Computed values

At the r2SCAN level, Mg11Ga18S36 (space group P1, no. 1) shows a hole polaron level above the VBM of 2.08 eV.
According to r²SCAN+rVV10, BaSr8In12Se15 (space group P31m, no. 157) has a magnetization M of 0.00 μ_B/atom.
At the r2SCAN level, Hf4OsIrPd2Sn2AsTe (space group R3m, no. 160) shows a bulk modulus B of 150 GPa.
According to r2SCAN, Zr2CdC (space group P63/mmc, no. 194) has a cell volume per atom of 18.4 Å3/atom.